Task: estimate the hybrid DFT (HSE06) result for La on Zr's site next to Ti on Hf's site in HfZrO4 (Pc) (polar orthorhombic phase, Hf and Zr in alternate (001) planes, charge -2, spin 1/2, about C1 symmetry, nucleus: O with 1 Ti at 1.92 Å, 1 Hf at 2.03 Å and 1 La at 2.40 Å, 1.92 Å from the atom with the most spin).
Answer: ¹⁷O principal hyperfine coupling constant (smallest in magnitude) 2.42 MHz, ¹⁷O principal hyperfine coupling constant (middle by magnitude) 5.32 MHz, largest-magnitude principal value of the ¹⁷O hyperfine tensor 6.90 MHz and core-polarisation term of the isotropic ¹⁷O HFCC -1.50 MHz

Q: What does hybrid DFT (HSE06) give for substitutional Tc on the Zn site in zincite (zinc oxide) (charge +3, spin 1, about C3v symmetry, nucleus: O with 4 Zn at 1.90 to 2.00 Å, 4.36 Å from the atom with the most spin, mean of 6 alike)?
A: The ¹⁷O principal hyperfine coupling constant (smallest in magnitude) is -0.42 MHz, the ¹⁷O principal hyperfine coupling constant (middle by magnitude) is -0.47 MHz, the largest-magnitude principal value of the ¹⁷O hyperfine tensor is -1.50 MHz and the core-polarisation term of the isotropic ¹⁷O HFCC is 0.19 MHz.

Q: What does hybrid DFT (HSE06) give for Hf on Zr's site next to Mg on Zr's site in monoclinic ZrO2 (P21/c) (charge -1, spin 1/2, about C1 symmetry, nucleus: O with 1 Mg at 2.18 Å, 1 Zr at 2.20 Å and 1 Hf at 2.23 Å, with the most spin) (remark: this charge is never the stable one)?
A: The ¹⁷O principal hyperfine coupling constant (smallest in magnitude) is 83.3 MHz, the ¹⁷O principal hyperfine coupling constant (middle by magnitude) is 83.7 MHz, the largest-magnitude principal value of the ¹⁷O hyperfine tensor is -300 MHz and the core-polarisation term of the isotropic ¹⁷O HFCC is 109 MHz.

Q: What does hybrid DFT (HSE06) give for Sb on Y's site in cubic Y2O3 (Ia-3) (charge -3, spin 1/2, on the Y site with 6 O at a mean 2.28 Å, about C2 symmetry, nucleus: O with 1 Sb at 2.15 Å and 3 Y at 2.15 to 2.18 Å, 2.15 Å from the atom with the most spin, mean of 2 alike) (remark: this charge is never the stable one)?
A: The ¹⁷O principal hyperfine coupling constant (smallest in magnitude) is -10.7 MHz, the ¹⁷O principal hyperfine coupling constant (middle by magnitude) is -11.8 MHz, the largest-magnitude principal value of the ¹⁷O hyperfine tensor is -50.5 MHz and the core-polarisation term of the isotropic ¹⁷O HFCC is 10.1 MHz.

Task: estimate the hybrid DFT (HSE06) result for C on O's site next to S on O's site in beta-Ga2O3 (C2/m) (charge +1, spin 1/2, on the O site with 3 Ga at a mean 1.91 Å and the O site with 3 Ga at a mean 1.91 Å, about C1 symmetry, nucleus: O with 3 Ga at 1.84 to 1.92 Å, 2.9 Å from the atom with the most spin) (remark: this charge is never the stable one).
Answer: ¹⁷O principal hyperfine coupling constant (smallest in magnitude) -8.23 MHz, ¹⁷O principal hyperfine coupling constant (middle by magnitude) -8.35 MHz, largest-magnitude principal value of the ¹⁷O hyperfine tensor -23.1 MHz and core-polarisation term of the isotropic ¹⁷O HFCC 3.80 MHz

Q: What does hybrid DFT (HSE06) give for Mg on Hf's site next to Ti on Hf's site in HfO2 (Pca21) (charge -1, spin 1/2, about C1 symmetry, nucleus: O with 3 Hf at 2.03 to 2.22 Å, 2.58 Å from the atom with the most spin) (remark: this charge is never the stable one; the electron may be partly the host's own)?
A: The ¹⁷O principal hyperfine coupling constant (smallest in magnitude) is -1.13 MHz, the ¹⁷O principal hyperfine coupling constant (middle by magnitude) is -1.36 MHz, the largest-magnitude principal value of the ¹⁷O hyperfine tensor is -38.2 MHz and the core-polarisation term of the isotropic ¹⁷O HFCC is 10.3 MHz.

Q: What does hybrid DFT (HSE06) give for the Hf_Al-Va_Al associate in α-alumina (charge -1, spin 1/2, about C1 symmetry, nucleus: O with 3 Al at 1.76 to 1.84 Å, 2.7 Å from the atom with the most spin)?
A: The ¹⁷O principal hyperfine coupling constant (smallest in magnitude) is 0.13 MHz, the ¹⁷O principal hyperfine coupling constant (middle by magnitude) is 0.17 MHz, the largest-magnitude principal value of the ¹⁷O hyperfine tensor is -12.4 MHz and the core-polarisation term of the isotropic ¹⁷O HFCC is 3.13 MHz.

Task: estimate the hybrid DFT (HSE06) result for the S_O-Va_O associate in α-quartz silica (charge +1, spin 1/2, about C1 symmetry, nucleus: O with 2 Si at 1.61 to 1.63 Å, 1.63 Å from the atom with the most spin) (remark: this charge is never the stable one).
Answer: ¹⁷O principal hyperfine coupling constant (smallest in magnitude) -23.5 MHz, ¹⁷O principal hyperfine coupling constant (middle by magnitude) -24.5 MHz, largest-magnitude principal value of the ¹⁷O hyperfine tensor -59.3 MHz and core-polarisation term of the isotropic ¹⁷O HFCC 8.92 MHz

Task: estimate the hybrid DFT (HSE06) result for the Ni_Sn defect in rutile tin dioxide (P42/mnm, No. 136) (charge -2, spin 1, about D2h symmetry, nucleus: O with 2 Sn at 2.01 Å and 1 Ni at 2.08 Å, 2.08 Å from the atom with the most spin, mean of 2 alike).
Answer: ¹⁷O principal hyperfine coupling constant (smallest in magnitude) -24.5 MHz, ¹⁷O principal hyperfine coupling constant (middle by magnitude) -24.7 MHz, largest-magnitude principal value of the ¹⁷O hyperfine tensor -33.5 MHz and core-polarisation term of the isotropic ¹⁷O HFCC 1.30 MHz

Task: estimate the hybrid DFT (HSE06) result for Ti-site vanadium in anatase titanium dioxide (I41/amd, No. 141) (charge +2, spin 1/2, about C1 symmetry, nucleus: O with 1 V at 1.79 Å and 2 Ti at 2.08 to 2.10 Å, 2.62 Å from the atom with the most spin) (remark: a lower, rearranged state exists).
Answer: ¹⁷O principal hyperfine coupling constant (smallest in magnitude) -1.26 MHz, ¹⁷O principal hyperfine coupling constant (middle by magnitude) -1.66 MHz, largest-magnitude principal value of the ¹⁷O hyperfine tensor -25.3 MHz and core-polarisation term of the isotropic ¹⁷O HFCC 6.79 MHz

Task: estimate the hybrid DFT (HSE06) result for Zn on La's site in hexagonal La2O3 (P-3m1) (charge +2, spin 3/2, about C3v symmetry, nucleus: O with 5 La at 2.69 to 2.77 Å and 3 O at 2.95 to 3.08 Å, with the most spin, mean of 3 alike) (remark: a lower, rearranged state exists; the ground state is unsure).
Answer: ¹⁷O principal hyperfine coupling constant (smallest in magnitude) 28.5 MHz, ¹⁷O principal hyperfine coupling constant (middle by magnitude) 28.7 MHz, largest-magnitude principal value of the ¹⁷O hyperfine tensor -96.9 MHz and core-polarisation term of the isotropic ¹⁷O HFCC 36.0 MHz

Q: What does hybrid DFT (HSE06) give for the N_O-Ti_Mg associate in MgO (magnesium oxide) (charge 0, spin 1/2, about C4v symmetry, nucleus: O with 5 Mg at 2.12 to 2.14 Å and 1 Ti at 2.20 Å, 2.2 Å from the atom with the most spin)?
A: The ¹⁷O principal hyperfine coupling constant (smallest in magnitude) is 0.57 MHz, the ¹⁷O principal hyperfine coupling constant (middle by magnitude) is 0.57 MHz, the largest-magnitude principal value of the ¹⁷O hyperfine tensor is -0.85 MHz and the core-polarisation term of the isotropic ¹⁷O HFCC is -0.61 MHz.

Q: What does hybrid DFT (HSE06) give for the Ir_Ti defect in tetragonal strontium titanate (charge +1, spin 1, about C1 symmetry, nucleus: O with 1 Ir at 1.96 Å, 1 Ti at 2.00 Å and 2 Sr at 2.65 to 2.75 Å, 1.96 Å from the atom with the most spin, mean of 2 alike) (remark: some of the distortion may be the host's own)?
A: The ¹⁷O principal hyperfine coupling constant (smallest in magnitude) is 3.09 MHz, the ¹⁷O principal hyperfine coupling constant (middle by magnitude) is 4.20 MHz, the largest-magnitude principal value of the ¹⁷O hyperfine tensor is -13.4 MHz and the core-polarisation term of the isotropic ¹⁷O HFCC is 3.85 MHz.

Q: What does hybrid DFT (HSE06) give for B on Si's site next to N on O's site in Si2N2O (Cmc21) (charge 0, spin 1, about C1 symmetry, nucleus: O with 2 Si at 1.62 to 1.63 Å, 4.86 Å from the atom with the most spin)?
A: The ¹⁷O principal hyperfine coupling constant (smallest in magnitude) is -1.44 MHz, the ¹⁷O principal hyperfine coupling constant (middle by magnitude) is -1.55 MHz, the largest-magnitude principal value of the ¹⁷O hyperfine tensor is -2.62 MHz and the core-polarisation term of the isotropic ¹⁷O HFCC is 0.24 MHz.

Task: estimate the hybrid DFT (HSE06) result for the N_O-N_O associate in InGaZnO4 (IGZO) (P2/m, No. 10) (Ga and Zn ordered in rows, charge +1, spin 1/2, on the O site with 2 Ga and 2 Zn at a mean 1.99 Å and the O site with 2 Ga and 2 Zn at a mean 1.99 Å, about C2h symmetry, nucleus: O with 1 Zn at 2.01 Å and 3 In at 2.17 to 2.20 Å, 3.44 Å from the atom with the most spin, mean of 4 alike).
Answer: ¹⁷O principal hyperfine coupling constant (smallest in magnitude) -1.25 MHz, ¹⁷O principal hyperfine coupling constant (middle by magnitude) -1.29 MHz, largest-magnitude principal value of the ¹⁷O hyperfine tensor -3.64 MHz and core-polarisation term of the isotropic ¹⁷O HFCC 0.50 MHz